NH2 adsorbed on a bare TiC(100) slab, not dissociated, surface concentration 0.82E14 cm-2 by r2SCAN+rVV10 -> minimum N-Ti distance between adsorbate N and surface Ti 2.16 Å, minimum N-C distance between adsorbate N and surface C 1.49 Å, largest change in N-H bond length on adsorption -0.007 Å
ZrCp(NMe2)3 adsorbed on bare TiN(111), ending in Ti, not dissociated, surface concentration 0.68E14 cm-2 by vdW-DF2 (remark: at best metastable, as a reacted form is lower in r2SCAN+rVV10) -> minimum N-Ti distance between adsorbate N and surface Ti 2.27 Å